First-principles data

Crystal; System; Method; Remark; Decimal log of the ratio of uptake rates on TiN(100) and on SiO2 at 250 °C
bare TiN(100) versus amorphous SiO2 with 4.1 OH per nm²; "initial uptake of MoO2Br2 after the inhibitor bis(dimethylamino)dimethylsilane (100 Pa; a layer with a one-molecule gap in each cell wherever it stays), precursor at 10 Pa"; transition-state theory on optB88-vdW//r2SCAN+rVV10 (no better than guessing on published processes); "r2SCAN+rVV10 missed its lab check on sticking probabilities; first steps on ideal surfaces, not a film's selectivity; one patch of a glass that a learned potential made; the slab has a lower form; this approach missed its lab check on selectivity"; 4.3